Computed values

Within HSE, the Mg_Al–C_Al complex in α-aluminium oxide [R-3c, rhombohedral] (charge -1, spin 1/2, about C1 symmetry, nucleus: Mg with 6 O at 1.94 to 2.10 Å, part of the defect, 2.96 Å from the atom with the most spin) (remark: the isotropic part lacks core polarization) is found to have an isotropic hyperfine constant a(²⁵Mg) of -0.51 MHz and an axial component b of the ²⁵Mg hyperfine tensor (A_∥ = A_iso + 2b) of -0.18 MHz.

A surface In atom (bonded to 5 O; 1.4 Å below the adsorbate-free surface's top heavy atom) beside the adsorbed product of the step O-InMe2* + O3 → O-InMe(CH2-OOOH)* (earlier: InMe3 binds at O-H and loses Me as CH4) on hydroxylated bixbyite In2O3(111), with 3.4 bridging OH per nm² (coverage 0.56 per nm²) was studied in r²SCAN ΔSCF on r²SCAN+rVV10 geometries (remark: its lab check passed, but had no case like this; the product may have lower forms), where its ΔBE(In 3d5/2) vs. the substrate peak equals 0.41 eV, its initial-state part of BE(In 3d5/2) − BE(substrate In 3d5/2) equals 0.35 eV and its final-state contribution to the In 3d5/2 core-level shift relative to the substrate peak equals 0.06 eV.